Formula  Space group  System  Functional  Remark  Result
AgCrTe$_{4}$  P2/m  -  PBEsol  not the ground state; without LO-TO splitting  maximum zone-center phonon frequency (no LO-TO splitting) 246 cm^-1
SnCu$_{4}$SiS$_{6}$  Cm  under biaxial strain of -3.6% in the (001) plane, other dimensions fixed  r2SCAN+D3(BJ)  -  strain energy 30.47 meV/atom; average in-plane normal stress (+ tensile, − compressive) -7.982 GPa
Cd$_{2}$Ir$_{3}$Zr$_{2}$  R-3m  -1.2% axial strain in the [1-100] direction  r²SCAN  -  c 21.80 Å; theoretical density 12.41 g/cm3; mean nearest-neighbor separation 2.731 Å; shortest Ir–neighbor distance in the first coordination shell 2.677 Å; largest Ir–ligand distance in the first coordination shell 3.102 Å; mean strain normal to the load axis 0.423 %
NiCaBa  P2$_{1}$/m  +2% strain along [100], no Poisson relaxation  SevenNet-0 (machine-learned potential)  doubtful: it relaxed to a cell whose proportions differ from the given one's by over 8%; without LO-TO splitting  maximum zone-center phonon frequency (no LO-TO splitting) 174 cm^-1
LuLaSe$_{3}$  Pnma  -  HSE06  doubtful: it includes the strain energy of another functional's geometry  E$_{form}$ -2.18 eV per atom
NiCoSrBaO$_{6}$  F-43m  -  PBEsol  -  electronic density of states near the Fermi level (within about 0.2 eV) 0.726 states/eV per atom; near-E$_{F}$ spin polarization -72.12 %; Hill-averaged shear modulus G$_{H}$ 65.96 GPa; Hill Young's modulus E$_{H}$ 174.3 GPa; second-order elastic constant C$_{11}$ 208.0 GPa; second-order elastic constant C$_{12}$ 139.3 GPa
ZnCdSb4  Pc  -  PBEsol  -  maximum zone-centre phonon frequency ω$_{max}$ of the modelled cell 201.7 cm^-1; mixing enthalpy with respect to Pna21 ZnSb$_{2}$ and Pna21 CdSb$_{2}$ 5.837 meV/atom; hole effective mass (harmonic mean over directions) 0.307 m0
MoVSSe3  P3m1, no. 156  -  r2SCAN+D3(BJ)  -  theoretical density 5.849 g/cm3; mean nearest-neighbor separation 2.463 Å; lattice constant a 3.275 Å; c 12.71 Å; avg. NN distance at the V site (6 neighbors) 2.473 Å
SnCuAgTi  F-43m  -  PET-OMat-S (machine-learned potential)  -  E$_{form}$ 0.06 eV per atom
ZnCo$_{2}$Nb  Fm-3m  +2.4% equibiaxial strain in (001)  PBEsol  -  electronic density of states near the Fermi level (within about 0.2 eV) 0.730 states/eV per atom; Fermi velocity averaged over the Fermi surface 2.300 10⁵ m/s; near-E$_{F}$ spin polarization 22.97 %; maximum atom-resolved spin moment 0.425 μ_B; strain energy 6.815 meV/atom; average in-plane normal stress (+ tensile, − compressive) 3.836 GPa
Au$_{2}$InAsS$_{4}$  P1  cell parameters taken from InAu$_{2}$AsSe$_{4}$  sX-LDA  -  theoretical minimum direct band gap 1.983 eV
Al$_{3}$PSb$_{2}$  P3m1  -  PET-OMat-S (machine-learned potential)  -  volume per atom 26.9 Å³/atom
Pb$_{2}$MgSe$_{3}$  P-3m1  -  HSE06  -  theoretical minimum direct band gap 1.047 eV
BiSnIn$_{2}$Ag  P3m1  -  rVV10  -  volume per atom 29.4 Å³/atom
yttrium arsenate (YAsO$_{4}$)  I4$_{1}$/a  cell parameters taken from ScAsO$_{4}$  MACE-MPA-0 (machine-learned potential)  -  lowest zone-center optical phonon frequency (negative if imaginary) 142.4 cm^-1
Al$_{4}$CuPtSc$_{2}$  Amm2  -  r²SCAN  -  volume per atom 16.8 Å³/atom